Computed values

optPBE-vdW gives BaCa6 (space group R-3) a near-Fermi-level density of states (DOS, window half-width ≈ 0.2 eV) of 1.413 states/eV per atom.
rev-vdW-DF2 gives Mo3VS2Se6 (space group Pm) a volume of 19.6 Å^3/atom.
r²SCAN+D4 predicts that the (100) facet of potassium aurate(III) (space group Cmcm) (10.8 Å film) has a calculated minimum vertical band gap of 1.535 eV.
HSE06 predicts that the (010) CaLa2HfO6 surface (space group P21/c) (11.9 Å film) has an average nearest-neighbor distance of 2.146 Å, a vertical distance between the film's topmost and bottommost nuclei of 10.73 Å and a minimum interatomic distance of 1.935 Å.
PET-OMat-S (machine-learned potential) predicts that a neutral Ru antisite on the Nb site (Ru_Nb) in NbMnRu2 (space group P4/mmm) (32-atom cell, from the pure elements) has an E_form of 2.30 eV.
PBEsol predicts that a neutral P-on-As antisite in Nb4AsP3 (space group Pc) (32-atom cell, from the pure elements) has an E_form of -0.77 eV.
PBEsol predicts that a Mo-for-Cr substitution (Mo_Cr) in Ba2ZrCrO6 (space group Fm-3m) (1 in 4) has a near-Fermi-level density of states (DOS, window half-width ≈ 0.4 eV) of 0.244 states/eV per atom, a spin polarisation of the electronic states near the Fermi level of 74.35 %, a total spin moment m_s of the cell of 7.964 Bohr magnetons and a largest local magnetic moment (spin contribution) of 2.113 Bohr magnetons.
PBEsol predicts that the (110) surface of MnP-type PtGe (space group Pnma) (6.2 Å film) has an E_surf of 1.41 J/m^2.